{"formula": "BaSrLuBiO6", "sg": "F-43m", "xc": "HSE", "calculated direct band gap [eV]": 3.59}
{"formula": "PbBiO2Br", "sg": "I4mm", "xc": "HSE", "calculated direct band gap [eV]": 2.95, "expt.": "PbBiO2Br (I4/mmm): band gap = 2.47 eV"}
{"formula": "CaFe2O4", "sg": "Pnma", "xc": "HSE", "calculated direct band gap [eV]": 2.88, "expt.": "band gap = 1.9 eV (orthorhombic)"}
{"formula": "orthorhombic Br3CaIn", "sg": "Cmcm", "xc": "HSE", "calculated direct band gap [eV]": 4.12}
{"formula": "rocksalt-derived Mg2N3Nb", "sg": "C2/m", "xc": "HSE", "calculated direct band gap [eV]": 2.23, "ρ [g/cm^3]": 4.92, "formation energy ΔEcp relative to the most competing phases [meV per atom]": 18}
{"formula": "ZnInAlS4", "sg": "I-4", "xc": "HSE", "calculated direct band gap [eV]": 3.34}
{"formula": "monoclinic Bi4CaS7", "sg": "Cm", "xc": "HSE", "calculated direct band gap [eV]": 1.71}
{"formula": "tetragonal AgGaMg2Te4", "sg": "I-4", "xc": "HSE", "calculated direct band gap [eV]": 1.93, "ρ [g/cm^3]": 4.73, "formation energy ΔEcp relative to the most competing phases [meV per atom]": 18}
{"formula": "monoclinic ordered HgGeAs0.5P1.5", "sg": "C2", "xc": "HSE06+D3", "calculated direct band gap [eV]": 0.79, "ρ [g/cm^3]": 6.70, "formation energy ΔEcp relative to the most competing phases [meV per atom]": 15}
{"formula": "monoclinic CaTe4Y2", "sg": "P2/m", "xc": "HSE", "calculated direct band gap [eV]": 1.28, "calculated band gap with SOC [eV]": 0.97, "ρ [g/cm^3]": 4.97, "formation energy ΔEcp relative to the most competing phases [meV per atom]": 10}
{"formula": "orthorhombic ordered In0.5Al0.5O", "sg": "Ima2", "xc": "HSE", "calculated direct band gap [eV]": 2.05}
{"formula": "rhombohedral AsInTeZn", "sg": "R3m", "xc": "HSE06+D3", "calculated direct band gap [eV]": 1.15, "calculated band gap with SOC [eV]": 0.94, "ρ [g/cm^3]": 5.78, "formation energy ΔEcp relative to the most competing phases [meV per atom]": 15}